formula	system	functional	remark	bare-substrate work function [eV]
unpassivated θ-TaN(0001), Ta-terminated	ordered monolayer of the thiol C12H26S (R-SH → RS* + ½ H2, R = dodecyl), 5.38 molecules per nm², 2 per cell	rev-vdW-DF2	not checked against measurements	5.29
bare Ta(110)	ordered monolayer of the phosphonic acid C10H6F17O3P (R-PO(OH)2 → RPO3* + H2, R = 1H,1H,2H,2H-perfluorodecyl), 2.61 molecules per nm², 1 per cell	optB88-vdW on rev-vdW-DF2 geometries	not checked against measurements; noisy by about 0.05 eV	4.99
bare Au(111)	ordered monolayer of the carboxylic acid C13H23F3O2 (R-COOH → RCOO* + ½ H2, R = 12,12,12-trifluorododecyl), 4.58 molecules per nm², 1 per cell	optB88-vdW on rev-vdW-DF2 geometries	not checked against measurements; noisy by about 0.05 eV; without the herringbone reconstruction	5.46
bare W(110) surface	ordered monolayer of C6H6O (R-OH → RO* + ½ H2, R = phenyl), 4.72 molecules per nm², 2 per cell	optB88-vdW on rev-vdW-DF2 geometries	not checked against measurements; noisy by about 0.05 eV	5.07
bare Pt(111) surface	ordered monolayer of the carboxylic acid C3H6O2 (R-COOH → RCOO* + ½ H2, R = ethyl), 5 molecules per nm², 1 per cell	optB88-vdW on rev-vdW-DF2 geometries	not checked against measurements; noisy by about 0.05 eV	6.01
bare Rh(111)	ordered monolayer of the carboxylic acid C7H5F9O2 (R-COOH → RCOO* + ½ H2, R = 1H,1H,2H,2H-perfluorohexyl), 2.68 molecules per nm², 1 per cell	optB88-vdW on rev-vdW-DF2 geometries	not checked against measurements; noisy by about 0.05 eV	5.46
bare Al(111) surface	ordered monolayer of the carboxylic acid C9H18O2 (R-COOH → RCOO* + ½ H2, R = octyl), 4.15 molecules per nm², 2 per cell	rev-vdW-DF2	not checked against measurements	4.23
bare Ir(111) surface	ordered monolayer of the thiol C6H6S (R-SH → RS* + ½ H2, R = phenyl), 5.24 molecules per nm², 2 per cell	r2SCAN+rVV10 on rev-vdW-DF2 geometries	not checked against measurements	5.65
bare Ru(0001) surface	ordered monolayer of C6H6O (R-OH → RO* + ½ H2, R = phenyl), 3.97 molecules per nm², 2 per cell	optB88-vdW on rev-vdW-DF2 geometries	not checked against measurements; noisy by about 0.05 eV	5.33
bare RuO2(110)	ordered monolayer of the carboxylic acid C7H6O2 (R-COOH → RCOO* + H*, R = phenyl, H* on a surface anion), 3.4 molecules per nm², 2 per cell	r2SCAN+rVV10 on rev-vdW-DF2 geometries	not checked against measurements; r2SCAN+rVV10's magnetism here may be an artefact	5.62
uncoated NiAl(110) substrate	ordered monolayer of the phosphonic acid C10H6F17O3P (R-PO(OH)2 → RPO3H* + ½ H2, R = 1H,1H,2H,2H-perfluorodecyl), 3.46 molecules per nm², 2 per cell	optB88-vdW on rev-vdW-DF2 geometries	not checked against measurements; noisy by about 0.05 eV	4.90
bare WC(0001), ending in W	ordered monolayer of the phosphonic acid C8H19O3P (R-PO(OH)2 → RPO3H* + ½ H2, R = octyl), 4.55 molecules per nm², 1 per cell	optB88-vdW on rev-vdW-DF2 geometries	not checked against measurements; noisy by about 0.05 eV	5.07
bare Pd(111) surface	ordered monolayer of the phosphonic acid C6H7O3P (R-PO(OH)2 → RPO3H* + ½ H2, R = phenyl), 4.36 molecules per nm², 2 per cell	r2SCAN+rVV10 on rev-vdW-DF2 geometries	not checked against measurements; r2SCAN+rVV10's magnetism here may be an artefact	5.34
uncoated RuAl(110) substrate	ordered monolayer of the carboxylic acid C12H22O2 (R-COOH → RCOO* + ½ H2, R = undec-10-enyl), 3.19 molecules per nm², 2 per cell	optB88-vdW on rev-vdW-DF2 geometries	not checked against measurements; r2SCAN+rVV10's magnetism here may be an artefact; noisy by about 0.05 eV	4.92
bare Nb(110) surface	ordered monolayer of the carboxylic acid C19H38O2 (R-COOH → RCOO* + ½ H2, R = octadecyl), 3.72 molecules per nm², 2 per cell	rev-vdW-DF2	not checked against measurements	4.68
bare Ni(111)	ordered monolayer of the amine C8H19N (R-NH2 → RNH2*, R = octyl), 5.5 molecules per nm², 2 per cell	rev-vdW-DF2	not checked against measurements	5.38
bare Ag(111) surface	ordered monolayer of the phosphonic acid C2H7O3P (R-PO(OH)2 → RPO3H* + ½ H2, R = ethyl), 3.47 molecules per nm², 1 per cell	optB88-vdW on rev-vdW-DF2 geometries	not checked against measurements; noisy by about 0.05 eV	4.82
bare Ti(0001)	ordered monolayer of the thiol C10H5F17S (R-SH → RS* + ½ H2, R = 1H,1H,2H,2H-perfluorodecyl), 2.25 molecules per nm², 1 per cell	r2SCAN+rVV10 on rev-vdW-DF2 geometries	not checked against measurements; r2SCAN+rVV10's magnetism here may be an artefact	4.63
bare Cu(110) surface	ordered monolayer of the amine C18H39N (R-NH2 → RNH2*, R = octadecyl), 3.72 molecules per nm², 1 per cell	r2SCAN+rVV10 on rev-vdW-DF2 geometries	not checked against measurements	4.55